{"compound": "Hf3Zr3TaN8", "space_group": "R-3m", "system": "neutral Ta-on-Hf antisite, 30-atom cell", "method": "GGA-PBEsol", "average DOS within approximately ±0.4 eV of the Fermi level [states/eV per atom]": 0.304}
{"compound": "NiSiGe", "space_group": "P4/mmm", "method": "r²SCAN+rVV10", "average DOS within approximately ±0.4 eV of the Fermi level [states/eV per atom]": 0.292}
{"compound": "N₂Nb₃ (0001) surface", "space_group": "R3̄c", "system": "10.3 Å slab", "method": "HISS", "calculated E_g [eV]": 0.0}
{"compound": "NaTaBr6", "space_group": "C2/m", "system": "sheet, 1 layer", "method": "SG4", "valence band maximum below the vacuum level [eV]": 6.8}
{"compound": "Ag₂Au₃In (001) surface", "space_group": "P2/m", "system": "12.8 Å slab", "method": "optB88-vdW", "remark": "doubtful: the k-mesh, or the interpolation on it, may be too coarse", "average DOS within approximately ±0.2 eV of the Fermi level [states/eV per atom]": 0.287}
{"compound": "Al4P3As", "space_group": "I-42m", "method": "DSH", "calculated largest gap near E_F [eV]": 2.229, "calculated HOMO-LUMO gap [eV]": 2.229}
{"compound": "Ag₆F₈Sr", "space_group": "R3̄", "system": "O atom occupying a F lattice site (O(F)) (7-fold site), 1 in every 24 substituted", "method": "GGA-PBEsol", "ΔE_sub [eV]": 2.0}
{"compound": "Ag₂LaMg", "space_group": "P6₃/mmc", "system": "Cd atom occupying an Ag lattice site (Cd(Ag)), 1 in every 16 substituted", "method": "mBEEF", "remark": "doubtful: it includes the strain energy of another functional's geometry", "ΔE_sub [eV]": 0.1}